PBEsol run on ScIrSi3 (I4mm), in the YIrSi3 lattice finished: lowest Γ-point phonon frequency excluding acoustic modes (imaginary reported as negative) = 68.69 1/cm
SevenNet-0 (machine-learned potential) run on Sc3O (P6322) (remark: without LO-TO splitting) finished: highest optical phonon frequency at Γ = 265 1/cm
N12 run on Sc2GaAl3N6 (P3m1) finished: hole effective mass m_h* harmonically averaged over directions = 0.672 m0
HSE06 run on CsLiPdF6 (P312) finished: mean atomic volume = 18 Å^3/atom
r²SCAN run on ordered Cd0.6Zn0.4S0.2Te0.8 (Cm), -1.2% isotropic strain within the (010) plane finished: computed minimum direct energy gap = 1.322 eV
r2SCAN+rVV10 run on C38-type MnAlGe, +1% strain applied along the [001] axis finished: electronic density of states near the Fermi level (within about 0.2 eV) = 0.317 states/eV per atom, spin polarisation in the vicinity of the Fermi level = 47.90 %, max. atomic spin moment m_s = 2.591 Bohr magnetons, strain energy = 1.124 meV atom⁻¹, uniaxial stress (tension positive) = 2.386 GPa; vs lab value: unstrained MnAlGe (Cu2Sb type, P4/nmm): ordered moment = 1.7 μB (for Mn, M(I) site)
PBEsol run on Cs2OsO2F4 (C2/m), +2.4% strain along [001], no Poisson relaxation (remark: doubtful) finished: direction-averaged optical dielectric constant = 2.713, n_∞ (orientational average) = 1.647
rSCAN run on TiMoAuAl (Pmmm) finished: electronic density of states near the Fermi level (within about 0.2 eV) = 0.618 states/eV per atom, Fermi-surface average of v_F = 3.264 10⁵ m/s
r²SCAN run on MoSi2-type TaNi2 finished: electronic density of states near the Fermi level (within about 0.4 eV) = 0.425 states/eV per atom, maximum phonon frequency at Γ (simulation cell) = 258.6 1/cm
r²SCAN run on NiAs-type ScTe (P6_3/mmc), -1.5% strain applied along the [11-20] axis finished: unit cell dimension c = 6.974 Å, crystallographic density D_x = 5.625 g/cm3, average nearest-neighbour interatomic distance = 2.940 Å, distance from tellurium to the closest atom in its first coordination shell = 2.940 Å, longest Te bond length in the first coordination shell = 2.949 Å; vs lab value: unstrained ScTe (NiAs type, P63/mmc): a = 4.12, c = 6.748 Å; unstrained ScTe (hexagonal, P63/mmc): density = 5.65 g/cm³ (298 K)
LDA run on InGaTeS2 (Cmc2_1) finished: mean atomic volume = 24 Å^3/atom
AM05 run on Zn2GeO4 (I-42m) finished: computed bandgap = 2.2 eV; vs lab value: Zn2GeO4 (R-3): band gap = 4.68 eV
MS0 run on TiPt2Ga (P63/mmc) finished: electronic density of states near the Fermi level (within about 0.2 eV) = 0.437 states/eV per atom
r2SCAN+SOC run on Mo2SnPb3 (Fmm2) finished: formation enthalpy = 0.3 eV atom⁻¹
LDA run on Pd5Mn (Cmmm) (remark: doubtful: it includes the strain energy of another functional's geometry) finished: formation enthalpy = -0.1 eV atom⁻¹
PBEsol run on Fe4Al3Si (P4/mmm) finished: polycrystalline transverse sound velocity = 4.467 km/s, Θ_D (elastic) = 661.2 K